Computed values

Formula; Case; Functional; Remark; Result
amorphous phase of NbSi₂; simulated melt quench, clamped nuclei; PBEsol + Kubo-Greenwood; "the same calculation in r2SCAN missed its lab check on glasses; such Si-rich glasses come out far too low; a learned potential made the glass"; resistivity at 0 K 201 μΩ-cm
Si(100)-(2×1) with 0.5 ML OH and 0.5 ML H (one of each on every dimer, OH all on one side of the row); "band of the rock of CH2 bonded to C and N (mixed with the rock of CH3 bonded to C; rock of CH3 bonded to N; the higher in wavenumber of 2 such; one mode per cell) at the reacting site after the step O-H* + Hf(NEtMe)4 → O-Hf(NEtMe)3* + HNEtMe, slab model with a cell area of 1.2 nm²"; r²SCAN+rVV10; the product may have lower forms; ω_harm 1158 1/cm
Co solute at the Cu Σ5(310)[001] STGB (fcc); replacing Cu, 4.95 solute atoms per nm²; PBEsol + Landauer transport; "the same calculation in r2SCAN missed its lab check on pure metals' clean boundaries; the functionals differ widely on the added resistance; what a magnetic solute adds depends strongly on the functional"; "change in specific resistance relative to the clean grain boundary 0.31 fΩ m²; resistance-area product 0.462 fΩ m²; ⟨R⟩, average electron reflection probability 34.6 %; areal Landauer conductance 0.7502 ×10¹⁵ S/m²"
the reaction H2* → 2 H* on Mo(110) precovered with 2.3 (Cp) per nm²; 1.75 nm² cell; rev-vdW-DF2; "this method missed its lab check on clean surfaces' barriers; the clean surface's value is doubtful; the clean surface's cell may differ in width"; change in transition-state energy from the clean surface, with both energies relative to the gas -0.09 eV